{"compound": "ScInS2", "space_group": "R-3m", "method": "optB86b-vdW", "formation enthalpy [eV per atom]": -1.42}
{"compound": "AgSbTe", "space_group": "Pnma", "method": "r²SCAN+rVV10", "formation enthalpy [eV per atom]": -0.01}
{"compound": "ScMo2Co3Ge3", "space_group": "Imm2", "method": "r²SCAN+rVV10", "formation enthalpy [eV per atom]": -0.36}
{"compound": "FeNb₃Se₈", "space_group": "#164", "method": "r²SCAN+rVV10", "formation enthalpy [eV per atom]": -0.78}
{"compound": "PtWSe₃", "space_group": "#2", "method": "r²SCAN+rVV10", "formation enthalpy [eV per atom]": -0.41}
{"compound": "Ti₅O₇", "space_group": "#12", "method": "r²SCAN", "formation enthalpy [eV per atom]": -3.09}
{"compound": "TaS₃", "space_group": "#2", "method": "r²SCAN+rVV10", "formation enthalpy [eV per atom]": -0.89}
{"compound": "GeSi2Te5", "space_group": "P-1", "method": "r²SCAN+rVV10", "formation enthalpy [eV per atom]": -0.05}
{"compound": "KPtTl", "space_group": "#216", "method": "r²SCAN", "formation enthalpy [eV per atom]": -0.01}
{"compound": "Ti3Mo4C5", "space_group": "R-3m", "method": "r²SCAN", "formation enthalpy [eV per atom]": -0.60}
{"compound": "Mn5AgAs2", "space_group": "P2/c", "method": "r²SCAN+rVV10", "formation enthalpy [eV per atom]": -0.24}
{"compound": "ScTi₂VRu₈Ge₃As", "space_group": "#123", "system": "spin polarisation off", "method": "r²SCAN", "formation enthalpy [eV per atom]": -0.61}
{"compound": "Cu₂HgBeO₅", "space_group": "#63", "method": "r²SCAN+rVV10", "formation enthalpy [eV per atom]": -0.90}
{"compound": "B₂SeS₂", "space_group": "#15", "method": "r²SCAN+rVV10", "formation enthalpy [eV per atom]": -0.40}
{"compound": "YFeGeSi", "space_group": "#63", "method": "r²SCAN", "formation enthalpy [eV per atom]": -0.52}
{"compound": "ZnO₂", "space_group": "#205", "method": "r²SCAN", "formation enthalpy [eV per atom]": -0.89, "expt.": "formation enthalpy -300 kJ/mol"}
{"compound": "KV₃Si₆O₁₇", "space_group": "#8", "method": "r²SCAN+U+rVV10", "formation enthalpy [eV per atom]": -2.88}
{"compound": "Au₂MoS₄", "space_group": "#11", "method": "r²SCAN+rVV10", "formation enthalpy [eV per atom]": -0.39}
{"compound": "InZrSbO₆", "space_group": "#102", "method": "r²SCAN+rVV10", "formation enthalpy [eV per atom]": -2.43}
{"compound": "GdLuO₃", "space_group": "#62", "method": "r²SCAN", "formation enthalpy [eV per atom]": -3.75}
{"compound": "MnFeIn₂O₆", "space_group": "#160", "method": "r²SCAN+U", "formation enthalpy [eV per atom]": -1.87}
{"compound": "BaMnTaN₃", "space_group": "#33", "method": "r²SCAN", "formation enthalpy [eV per atom]": -1.12}
{"compound": "Sc₂SnSe₅", "space_group": "#2", "method": "r²SCAN+rVV10", "formation enthalpy [eV per atom]": -1.32}
{"compound": "BaSm₂MnHPO₂F₂", "space_group": "#160", "method": "r²SCAN", "formation enthalpy [eV per atom]": -2.78}